DFT results

With hybrid DFT (HSE06), we obtain for the (01-12) face of Ba3MgPtO6 in R-3c, no. 167 (outermost layer O, subsurface BaMg, from the bulk band edges) an electron affinity χ of 0.20 eV.

Calculations on the (011) face of Cu2SO4 (dicopper sulfate) in Fddd, no. 70 (outermost layer Cu, subsurface O, from the bulk band edges) with r2SCAN+rVV10 yield an electron affinity χ of 3.64 eV.

Calculations on the (01-12) face of CoNiSi4 in R-3m, no. 166 (outermost layer 2 Si, subsurface CoNi) with DFT (r2SCAN) yield a vertical relaxation of surface silicon (negative towards the centre of the slab) of -0.12 Å.

Calculations on the (110) face of inverse perovskite Ti3InC (outermost layer a half layer of Ti, subsurface TiInC) with DFT (r2SCAN) yield a work function φ of 3.62 eV.